DFT results

| Crystal | Symmetry | Case | Functional | net magnetic moment μ [μ_B/atom] |
|---|---|---|---|---|
| NiAs-type manganese telluride | - | -1% (0001) biaxial strain | LDA | 0.00 |
| C3 Fe17 Y2 | #166 | - | PBE | 1.56 |